- Na4AuIBrCl (P2/m), +1.6% uniaxial strain along [001], other dimensions held: DFT (r2SCAN) strain energy 0.790 meV atom⁻¹, longitudinal stress in uniaxial tension (+) or compression (−) 0.574 GPa
- ordered BeTe0.75Se0.25 (Amm2), under biaxial strain of +1% in the (010) plane: GFN1-xTB (tight binding) strain energy 2.119 meV atom⁻¹, avg. in-plane stress (+ = tension) 1.560 GPa
- Li2O (Pnma), -1% uniaxial strain along [010]: DFT (r2SCAN) strain energy 0.396 meV atom⁻¹, longitudinal stress in uniaxial tension (+) or compression (−) -1.695 GPa
- chalcopyrite CdSnSb2, under biaxial strain of -1.2% in the (100) plane: DFT (r2SCAN) strain energy 1.821 meV atom⁻¹, avg. in-plane stress (+ = tension) -0.704 GPa